DFT results

amorphous InGaZnO4 generated with a cooling rate of 270 K/ps, O atom (bonded to 2 In, 1 Ga and 1 Zn; 2.69 Å from the defect) at an O vacancy holding one H (charge -1; as H on metal; the missing O was bonded to 2 In and 1 Ga; nearest metals Ga at 1.6 Å, In at 2.1 Å, In at 2.7 Å, Ga at 3.5 Å and Ga at 3.6 Å) by r²SCAN (remark: such values missed their lab check; a learned potential made the glass; it may ionize in a larger cell; metals trap two of the electrons, and in HSE06 such forms are almost never as stable as charge +1) -> quadrupole coupling C_Q of ¹⁷O 3.80 MHz, field-gradient asymmetry η 0.75
oxygen vacancy with incorporated nitrogen near the interface of amorphous SiO2 on amorphous InGaZnO4, model 2, 3.2 Å into the amorphous InGaZnO4 from interface 1 by HSE (remark: one site in one model) -> net spin moment (charge state -1) 0.00 μB, length of the N atom's shortest bond, to Ga (charge state -1) 1.883 Å, intrinsic atomic orbital (IAO) charge of the N atom (charge state -1) -1.26 e
MgO (magnesium oxide) in No. 225, C_O, charge -2, atom: O with 6 Mg at 2.02 to 2.19 Å, 3.1 Å from the defect by r2SCAN ΔSCF (remark: such values missed their lab check) -> core-level O 1s binding-energy shift (relative to the perfect crystal) -1.15 eV, initial-state part of the O 1s shift (relative to the perfect crystal) -1.07 eV, final-state (screening) part of the O 1s shift (relative to the perfect crystal) -0.08 eV
bare alpha-Al2O3 (0001), F atom (in F4Mo; bonded to Mo, and to Al of the surface) of reacted MoF6 (split into F4Mo (on Al and O) and 2 × F (on Al)), coverage 0.73 per nm² by r2SCAN on r2SCAN+rVV10 geometries (remark: other products may be lower) -> Bader charge of F (ground state) -0.77 e, Bader charge of F (with the core hole, counting its charge) -0.02 e, adsorbate's gain of Bader electrons with the core hole (which overstates the charge transfer) 0.27
the aqueous cleavage of the Ge-Sn bond of GeH2(OH)-SnH3 (a cluster model of GeSn) by HF, 3 further explicit waters, etchant at 1 mol/L, associative path by ωB97M-V/C-PCM//B3LYP-D4 (remark: this method missed its lab check) -> Gibbs energy of the reactant complex relative to the separated reactants (25 °C) 22.4 kJ/mol, Gibbs energy of the first transition state relative to the separated reactants (Ge-F forms and 4 H transfers, 25 °C) 72.8 kJ/mol, Gibbs energy of the first intermediate relative to the separated reactants (adduct, 25 °C) 6.9 kJ/mol, Gibbs energy of the second transition state relative to the separated reactants (Ge-Sn breaks and H transfer, 25 °C) 113.0 kJ/mol, Gibbs energy of the second intermediate relative to the separated reactants (with the bond broken and a new group on the center, 25 °C) 115.1 kJ/mol, Gibbs energy of the third transition state relative to the separated reactants (H transfer, 25 °C) 119.6 kJ/mol
hydrogenated amorphous silicon nitride (a-SiN:H, 20 at.% H, Si44N62H26 supercell), one CO molecule, at one cell's bottleneck, in a ring of 9 Si and 9 N atoms, centred 1.26 Å from the nearest atom of the undisturbed glass, closest contact O to H 2.07 Å by r2SCAN+rVV10 (remark: the glass is a bond-switching model; for the intact gas, which may also react with the glass) -> length of the hop over the barrier 4.7 Å, largest net move of an atom of the glass in the hop over the barrier 0.6 Å, barrier of that single hop from its shallower side (at coarser settings) 0.82 eV, barrier of that single hop from its deeper side (at coarser settings) 1.85 eV
aqueous Ge–Si cleavage intermediate of GeH2(SiH3)-SiH3 (cluster model for SiGe) with OH⁻ as the attacking species, 3 further explicit waters, etchant at 1 mol/L, direct path with no adduct; at this point: with the bond broken and a new group on the center by ωB97M-V/SMD//B3LYP-D4 -> intrinsic atomic orbital charge on the central Ge 0.63 e, intrinsic atomic orbital charge on the leaving Si -0.27 e, Ge-O Wiberg bond order (new bond) 0.72
the reaction SiI3N(CH3)2* → N(CH3)2* + SiI3* on Si-terminated TaSi2(10-12) by harmonic transition-state theory on optB88-vdW//rev-vdW-DF2 (remark: the same calculation in rev-vdW-DF2 missed its lab check on barriers; only an estimate, as no saddle converged; further bonds break past the saddle) -> log10 of the forward rate constant in s⁻¹ (200 °C) 11.0, log10 of the forward rate constant in s⁻¹ (300 °C) 11.2, log10 of the forward rate constant in s⁻¹ (400 °C) 11.3, log10 of the backward rate constant in s⁻¹ (300 °C, per site at unit coverages) 0.5, log10 of the reaction probability per collision from the gas (300 °C) -0.1
ferroelectric orthorhombic hafnium oxide, (Mg_Hf–N_O) defect complex, in its lowest form at each charge by HSE (remark: not checked against measurements) -> lowest principal value of the elastic dipole (positive if it expands the crystal) (charge +3, Fermi level at the valence band top) 4.1 eV, middle principal value of the elastic dipole (positive if it expands the crystal) (charge +3, Fermi level at the valence band top) 7.8 eV, highest principal value of the elastic dipole (positive if it expands the crystal) (charge +3, Fermi level at the valence band top) 19.5 eV
amorphous Si3N4 with 4.3 NH2 and 4.3 NH per nm², reaction N-H* + Hf(MeCp)2Me(OMe) → N-Hf(MeCp)2Me* + MeOH (Hf(MeCp)2Me(OMe) = methoxo(methyl)bis(methylcyclopentadienyl)hafnium) at a full inhibitor layer of butanal (bound by butanal → C4H8O*; 0.9 per nm²), 1.16 nm² cell, gas at 10 Pa by transition-state theory on r2SCAN+rVV10 (remark: not checked against measurements; its edge-sharing tetrahedra may be unusually reactive; one patch of a glass that a learned potential made; the slab has a lower form; with estimated vibrations) -> log10 of the prefactor of the reaction from the adsorbed state in s⁻¹ (250 °C) 10.5, log10 of the rate constant of the reaction from the adsorbed state in s⁻¹ (250 °C) -0.5
bare AlN(10-10), etch step HBr(g) → Br (on 1 Al) + H (on 1 N) (HBr splitting its H-Br bond, starting over Al and N), 0.93 nm² cell by r2SCAN+rVV10 (remark: not checked against measurements; no saddle was found) -> activation barrier (from the start of the path) 0.00 eV
NiCl on the Al/Ni-terminated (110) surface of NiAl at an initial Al(CH3) coverage of 7.5 nm⁻², 0.94 nm² cell by rev-vdW-DF2 (remark: the layer rearranges into a higher form than its reference, and a lower one may exist; an adsorbed state may be short-lived) -> net Bader charge on the adsorbate -1.45 e, work function change on adsorption 0.15 eV, highest harmonic wavenumber of the adsorbate 241 cm-1